1. Ba4MnZn3Ge4 (space group I-42m): DFT-r2SCAN total magnetic moment per atom 0.39 μ_B/atom
2. hexagonal HfCuZn4 (space group No. 191): DFT-PBEsol E_f -0.14 eV per atom
3. orthorhombic Mn5Si (space group No. 65): AM05 total magnetic moment per atom 0.53 μ_B/atom
4. cubic CaLaCuGa (space group No. 216): PET-MAD-S 1.6 (machine-learned potential) bulk modulus B_0 47 GPa
5. tetragonal Na4H3F (space group No. 139): DFT-PBEsol min. optical phonon freq. at Γ (imag. as negative) 142.3 cm-1
6. Ga2SSe2 (space group Imm2): DFT-PBEsol static relative permittivity 11.1
7. orthorhombic BaSnSSe (space group No. 25): PET-MAD-S 1.6 (machine-learned potential) volume 32.0 Å³/atom
8. trigonal TlCdRhCl6 (space group No. 149), biaxially strained by -1% in the (10-10) plane: PET-OMAD-S (machine-learned potential) min. optical phonon freq. at Γ (imag. as negative) 21.15 cm-1